Within PBE, the (110) surface of tetragonal WGeSi (I4mm) (6.9 Å thin film) (remark: doubtful: it includes the strain energy of another functional's geometry) is found to have a surface formation energy of 1.96 J/m^2.